{"formula": "Li2HfI6", "sg": "P-31m", "xc": "rVV10", "remark": "doubtful", "electron effective mass [m_e]": 2.02}
{"formula": "rhombohedral Pb2TeCl2", "sg": "R-3m, rhombohedral", "xc": "vdW-DF3-opt2", "electron effective mass [m_e]": 0.23}
{"formula": "trigonal In3Ga5P8", "sg": "P3m1, trigonal", "xc": "r2SCAN+D3(BJ)", "electron effective mass [m_e]": 0.19}
{"formula": "CsHg2GaSe4", "sg": "I222", "xc": "DFT (LDA)", "electron effective mass [m_e]": 0.21}
{"formula": "tetragonal Rb2Mg2AsSb", "sg": "P4mm, tetragonal", "xc": "WC", "electron effective mass [m_e]": 0.13}
{"formula": "monoclinic In6Te5S", "sg": "Cm, monoclinic", "xc": "PBEsol+D3(BJ)", "remark": "doubtful", "electron effective mass [m_e]": 0.06}
{"formula": "rhombohedral RbScC2S6", "sg": "R-3, rhombohedral", "xc": "mBEEF", "remark": "doubtful", "electron effective mass [m_e]": 0.88}
{"formula": "IBr3Cl4", "sg": "Pm", "xc": "HSE06+D3(BJ)", "electron effective mass [m_e]": 1.82}
{"formula": "hexagonal SbSeI", "sg": "P6_3mc, hexagonal", "xc": "SCAN+rVV10", "electron effective mass [m_e]": 1.70}
{"formula": "Ga3Al2P3As2", "sg": "Imm2", "xc": "DFT-r2SCAN", "remark": "doubtful", "electron effective mass [m_e]": 0.29}
{"formula": "trigonal InGeO3", "sg": "P-31m, trigonal", "xc": "r2SCAN+D3(BJ)-ATM", "electron effective mass [m_e]": 0.26}
{"formula": "tetragonal AuAlSe2", "sg": "P4_2/m, tetragonal", "xc": "r2SCAN+D3(BJ)", "electron effective mass [m_e]": 0.55}